Calculated properties

## gaseous Zr(allyl)Cl3, name: (allyl)trichlorozirconium
ωB97X-D3(BJ) results
smallest Cl-Zr-allyl angle: 105 degrees
largest Cl-Zr-allyl angle: 117 degrees